Simulation summary

La3RhGa3Ge2 [P-62m] by r²SCAN → (ρλ)_max (worst transport axis) 44.2 ×10⁻¹⁶ Ω m²
La5Sn [C2/m] by r²SCAN → (ρλ)_max (worst transport axis) 19.3 ×10⁻¹⁶ Ω m²
Ti2AgAl [P4/mmm] by r²SCAN → (ρλ)_max (worst transport axis) 16.4 ×10⁻¹⁶ Ω m², spin polarization P of the electric current -10 %
LaCr4Al8 [I4/mmm] by r²SCAN → (ρλ)_max (worst transport axis) 65.2 ×10⁻¹⁶ Ω m²
La4PtAu [P21/m] by r²SCAN → (ρλ)_max (worst transport axis) 31.6 ×10⁻¹⁶ Ω m²
Sc3RhC4 [Immm] by r²SCAN → (ρλ)_max (worst transport axis) 93.7 ×10⁻¹⁶ Ω m²
Pd3Cu2Si [Cmmm] by r²SCAN → (ρλ)_max (worst transport axis) 15.7 ×10⁻¹⁶ Ω m²
LaPdZn2Si [Imm2] by r²SCAN → (ρλ)_max (worst transport axis) 16.1 ×10⁻¹⁶ Ω m²
Co2Ir [C2/m] by r²SCAN → (ρλ)_max (worst transport axis) 15.4 ×10⁻¹⁶ Ω m², spin polarization P of the electric current 28 %
Ca5In3 [P-62m] by r²SCAN → (ρλ)_max (worst transport axis) 100 ×10⁻¹⁶ Ω m²
Mg2AgBi [P4/mmm] by r²SCAN → (ρλ)_max (worst transport axis) 17.0 ×10⁻¹⁶ Ω m²
HfCuGe [P63/mmc] by r²SCAN → (ρλ)_max (worst transport axis) 21.7 ×10⁻¹⁶ Ω m²
NaCuCrSe3 [P21/m] by r²SCAN → (ρλ)_max (worst transport axis) 877 ×10⁻¹⁶ Ω m², spin polarization P of the electric current -8 %
Ba2Au3InSn4 [P-4m2] by r²SCAN → (ρλ)_max (worst transport axis) 49.4 ×10⁻¹⁶ Ω m²
CaFeIrP2 [I-4m2] by r²SCAN → (ρλ)_max (worst transport axis) 24.8 ×10⁻¹⁶ Ω m²
CuAgAu2 [Pmm2] by r²SCAN → (ρλ)_max (worst transport axis) 10.1 ×10⁻¹⁶ Ω m²
Sc4PdAgGa2 [R-3m] by r²SCAN → (ρλ)_max (worst transport axis) 19.2 ×10⁻¹⁶ Ω m²
Hf3ZrGe2 [Fmm2] by r²SCAN → (ρλ)_max (worst transport axis) 31.0 ×10⁻¹⁶ Ω m²
V3Pd2 [I4/mmm] by r²SCAN → (ρλ)_max (worst transport axis) 32.9 ×10⁻¹⁶ Ω m²
Sr2Cu3Zn [Fmmm] by r²SCAN → (ρλ)_max (worst transport axis) 21.5 ×10⁻¹⁶ Ω m²
SrCu4P2 [P42/mnm] by r²SCAN → (ρλ)_max (worst transport axis) 44.8 ×10⁻¹⁶ Ω m²
ZrTi2Ni4P4 [Pm] by r²SCAN → (ρλ)_max (worst transport axis) 128 ×10⁻¹⁶ Ω m²
BaNi2As4 [I4/mmm] by r²SCAN → (ρλ)_max (worst transport axis) 34.7 ×10⁻¹⁶ Ω m²
Sc2AsS [R-3m] by r²SCAN → (ρλ)_max (worst transport axis) 15.5 ×10⁻¹⁶ Ω m²
Ta2Co3Ga [P63/mmc] by r²SCAN → (ρλ)_max (worst transport axis) 22.9 ×10⁻¹⁶ Ω m², spin polarization P of the electric current 46 %
Ca6Ag3Ge5 [Cm] by r²SCAN → (ρλ)_max (worst transport axis) 233 ×10⁻¹⁶ Ω m²
Ru2IrO6 [P321] by r²SCAN → (ρλ)_max (worst transport axis) 76.9 ×10⁻¹⁶ Ω m², spin polarization P of the electric current -16 %
Pd2Pt2Au3 [C2/m] by r²SCAN → (ρλ)_max (worst transport axis) 11.8 ×10⁻¹⁶ Ω m²
Sr3Cu2In4 [C2/m] by r²SCAN → (ρλ)_max (worst transport axis) 46.7 ×10⁻¹⁶ Ω m²
MgTi2Pd4Zn [R-3m] by r²SCAN → (ρλ)_max (worst transport axis) 10.6 ×10⁻¹⁶ Ω m²
Pt2IrS6 [C2/m] by r²SCAN+rVV10 → (ρλ)_max (worst transport axis) 76.9 ×10⁻¹⁶ Ω m²
Y8Mg2In [C2/m] by r²SCAN → (ρλ)_max (worst transport axis) 50.6 ×10⁻¹⁶ Ω m², spin polarization P of the electric current 4 %